First-principles data

compound, case, theory, remark, result
bilayer of WSSe (Se-W-S from the bottom) on WSe2 in AbA AcA stacking, "sites lettered from the bottom, anions in capitals, strained to a common lattice", optB86b-vdW, not checked against measurements, "out-of-plane potential difference (top minus bottom, in vacuum) -713.8 mV"
bilayer of WSSe (Se-W-S from the bottom) on MoSe2 in AbA AbA stacking, "sites lettered from the bottom, anions in capitals, strained to a common lattice", rev-vdW-DF2, not checked against measurements, "out-of-plane potential difference (top minus bottom, in vacuum) -688.9 mV"
3-layer stack of InSe in AbbA BaaB AbbA stacking, "sites lettered from the bottom, anions in capitals", HSE06-D3(BJ) on r2SCAN+rVV10 geometries, not checked against measurements, "out-of-plane potential difference (top minus bottom, in vacuum) 0.0 mV; 2D sheet polarization normal to the plane (positive toward the top) 0.000 pC/m"
a parallel bilayer of BN in Ab Bc stacking, "at +4% biaxial strain, sites lettered from the bottom, anions in capitals", rev-vdW-DF2, not checked against measurements, "out-of-plane potential difference (top minus bottom, in vacuum) 163.2 mV; interlayer shear frequency ωS in the rigid-layer model 36.8 cm-1; layer-breathing phonon frequency with the layers treated as rigid 85.4 cm-1; interlayer electrostatic potential difference (top minus bottom, averaged over each layer's atoms) 158.1 mV"
antiparallel bilayer of GaSe-type AlS on H-MoTe2 in AbA CbbC stacking, "sites lettered from the bottom, anions in capitals, strained to a common lattice", HSE06-D3(BJ) on r2SCAN+rVV10 geometries, not checked against measurements, "out-of-plane potential difference (top minus bottom, in vacuum) 84.3 mV"
bilayer of GaSe-type Ga2SSe (Se-Ga-Ga-S from the bottom) on H-MoTe2 in AbA AbbA stacking, "sites lettered from the bottom, anions in capitals, strained to a common lattice", optB86b-vdW, not checked against measurements, "out-of-plane potential difference (top minus bottom, in vacuum) -252.3 mV"
AbC AcB-stacked antiparallel heterobilayer of SnS2 on ZrS2, "sites lettered from the bottom, anions in capitals, strained to a common lattice", rev-vdW-DF2, not checked against measurements, "out-of-plane potential difference (top minus bottom, in vacuum) 30.4 mV; interlayer shear frequency ωS in the rigid-layer model 19.7 cm-1; layer-breathing phonon frequency with the layers treated as rigid 37.5 cm-1"
parallel bilayer of SnS2 on H-MoTe2 in AbA BcA stacking, "sites lettered from the bottom, anions in capitals, strained to a common lattice", rev-vdW-DF2 in Quantum ESPRESSO on VASP's geometries, not checked against measurements, "out-of-plane potential difference (top minus bottom, in vacuum) -315.2 mV"